Calculated properties

[LC-ωPBE-D3(BJ)/SMD//B3LYP-D4] Ge–H bond oxidation in Ge(GeH3)2(OH)-H (germanium cluster model) by aqueous peracetic acid (PAA), 3 additional explicit water molecules, 1 M etchant, single-step oxidation (remark: this method missed its lab check; the change with temperature is unreliable; B3LYP-D4 and ωB97M-V disagree, so the saddle may be misplaced; ωB97M-V's barriers for Ge and SiGe are far above those from measured etch rates): log10(k_Eyring/s⁻¹) per bond at 80 °C with 1 mol/L etchant = -8.2
[r²SCAN-D4/SMD//B3LYP-D4] reaction in water of the HF2⁻ anion with the silicon nitride model compound Si(NH2)2F-NHSiH3 to break the Si–N bond, 2 extra explicit H2O, [etchant] = 1 M, associative pathway (remark: this method missed its lab check; the change with temperature is unreliable; probably overstates the barrier, as another protonated group would leave first; ωB97M-V's Si-N barriers are far below those from measured etch rates): log10(k_Eyring/s⁻¹) per bond at 80 °C with 1 mol/L etchant = 4.3
[r²SCAN-D4/SMD//B3LYP-D4] the aqueous oxidation of the Si-Si bond of Si(SiH3)(CH3)(OH)-SiH3 (a cluster model of silicon with carbon) by H2O2, 3 further explicit waters, etchant at 1 mol/L, multistep oxidation (remark: this method missed its lab check; the change with temperature is unreliable): log10(k_Eyring/s⁻¹) per bond at 80 °C with 1 mol/L etchant = -2.0
[PBE0-D3(BJ)/SMD//B3LYP-D4] aqueous cleavage of the Si-Si bond of Si(OH)-Si across the dimer of a nine-atom cage cut from Si(100) and capped with H (a cluster model of silicon) by HF, 3 extra explicit H2O, [etchant] = 1 M, associative pathway (remark: this method missed its lab check; the change with temperature is unreliable): log10(k_Eyring/s⁻¹) per bond at 80 °C with 1 mol/L etchant = 2.1
[r²SCAN-D4/SMD//B3LYP-D4] aqueous cleavage of the Si-Si bond of Si(OSiH3)3-SiH3 (a cluster model of silicon under its native oxide) by HF, 3 extra explicit H2O, [etchant] = 1 M, associative pathway (remark: this method missed its lab check; the change with temperature is unreliable): log10(k_Eyring/s⁻¹) per bond at 80 °C with 1 mol/L etchant = -3.5
[r²SCAN-D4/SMD//B3LYP-D4] the aqueous cleavage of the Si-Si bond of Si(AsH2)(SiH3)(OH)-SiH3 (a cluster model of silicon with arsenic) by water, 3 further explicit waters, in pure water, direct path with no adduct (remark: this method missed its lab check; the change with temperature is unreliable): decadic logarithm of the Eyring–Polanyi rate per bond in s⁻¹ at 80 °C in neat water = -4.2, decadic logarithm of the Eyring–Polanyi rate per bond in s⁻¹ at 160 °C in neat water = -2.7
[ωB97M-V/C-PCM//B3LYP-D4] aqueous cleavage of the B-N bond of B(OH)2-NHB(NH2)2 (a cluster model of boron nitride) by OH⁻, 3 extra explicit H2O, [etchant] = 1 M, associative pathway (remark: this method missed its lab check; the change with temperature is unreliable): log10(k_Eyring/s⁻¹) per bond at 80 °C with 1 mol/L etchant = 2.0
[r²SCAN-D4/SMD//B3LYP-D4] Si–Si bond scission by aqueous OH⁻ in SiH2(OH)-Si(SiH3)2GeH3 (SiGe cluster model), 3 extra explicit H2O, [etchant] = 1 M, associative pathway (remark: this method missed its lab check; the change with temperature is unreliable): log10(k_Eyring/s⁻¹) per bond at 80 °C with 1 mol/L etchant = 4.3
[LC-ωPBE-D3(BJ)/SMD//B3LYP-D4] hydrolysis in liquid water of the Si–O linkage of a Si(CH3)2(OH)-OSi(OH)3 cluster representing a low-dielectric-constant organosilicate, neat H₂O, associative path, 3 added explicit H₂O (remark: this method missed its lab check; the change with temperature is unreliable): decadic logarithm of the Eyring–Polanyi rate per bond in s⁻¹ at 80 °C in neat water = -8.0, decadic logarithm of the Eyring–Polanyi rate per bond in s⁻¹ at 160 °C in neat water = -5.9
[LC-ωPBE-D3(BJ)/SMD//B3LYP-D4] aqueous cleavage of the In-O bond of In(OH)2(H2O)-OZn(OH)(H2O)2 (a cluster model of an oxide of In, Ga, Zn or Sn, such as IGZO or ITO) by HF with H3O⁺, via initial addition of the incoming ligand to the metal, 1 M etchant as a preformed complex, 3 added explicit waters (remark: this method missed its lab check; the change with temperature is unreliable; the metal has fewer neighbors than in many solids, so may react far more easily than its film; the metal may hold too few waters; ωB97M-V's barriers on metals are below measured ones; forms with a further bridge, which can be much lower, were left out): log₁₀(k_TST/s⁻¹) per bond (80 °C, [preassociated etchant] = 1 M) = 6.5
[ωB97M-V/C-PCM//B3LYP-D4] aqueous cleavage of the Si-H bond of Si-H on the dimer of a nine-atom cage cut from Si(100) and capped with H (a cluster model of silicon) by HF2⁻, 3 extra explicit H2O, [etchant] = 1 M, associative pathway (remark: this method missed its lab check; the change with temperature is unreliable): log10(k_Eyring/s⁻¹) per bond at 80 °C with 1 mol/L etchant = -5.9
[LC-ωPBE-D3(BJ)/SMD//B3LYP-D4] the aqueous cleavage of the Ge-O bond of Ge(OH)3-OGeH3 (a cluster model of GeO2) by H2O2 (keeping its O-O bond), 3 further explicit waters, etchant at 1 mol/L, associative path (remark: this method missed its lab check; the change with temperature is unreliable): log10(k_Eyring/s⁻¹) per bond at 80 °C with 1 mol/L etchant = 2.4
[r²SCAN-D4/SMD//B3LYP-D4] Hf–O bond-breaking reaction between OH⁻ and Hf(OH)3-OSi(OH)3 (hafnium silicate in the cluster approximation) under aqueous conditions, explicit solvation by 3 extra waters, 1 molar etchant, hydrolytic mechanism (remark: this method missed its lab check; the change with temperature is unreliable; the metal has fewer neighbors than in many solids, so may react far more easily than its film; the metal may hold too few waters; ωB97M-V's barriers on metals are below measured ones; forms with a further bridge, which can be much lower, were left out): log10(k_Eyring/s⁻¹) per bond at 80 °C with 1 mol/L etchant = 5.7
[LC-ωPBE-D3(BJ)/SMD//B3LYP-D4] aqueous cleavage of the Al-O bond of [AlF2(H2O)3-OH2]⁺ by water, water exchange in pure water, 3 additional explicit water molecules (remark: this method missed its lab check; the change with temperature is unreliable; ωB97M-V's barriers on metals are below measured ones): decadic logarithm of the Eyring–Polanyi rate per bond in s⁻¹ at 80 °C in neat water = 7.1, decadic logarithm of the Eyring–Polanyi rate per bond in s⁻¹ at 160 °C in neat water = 6.5
[ωB97M-V/C-PCM//B3LYP-D4] aqueous cleavage of the Si-O bond of SiH(OSiH3)2-OSiH3 (a cluster model of hydrogen silsesquioxane) by water (helped by H3PO4), 3 extra explicit H2O, [etchant] = 1 M, associative pathway (remark: this method missed its lab check; the change with temperature is unreliable): log10(k_Eyring/s⁻¹) per bond at 80 °C with 1 mol/L etchant = -0.8, log10(k_Eyring/s⁻¹) per bond at 160 °C with 1 mol/L etchant = -0.3
[LC-ωPBE-D3(BJ)/SMD//B3LYP-D4] the aqueous cleavage of the Ge-Ge bond of GeH2(GeH3)-GeH3 (a cluster model of germanium) by F⁻ with NH4⁺, 3 further explicit waters, etchant at 1 mol/L, its parts already together, direct path with no adduct (remark: this method missed its lab check; the change with temperature is unreliable; ωB97M-V's barriers for Ge and SiGe are far above those from measured etch rates): log₁₀(k_TST/s⁻¹) per bond (80 °C, [preassociated etchant] = 1 M) = -13.0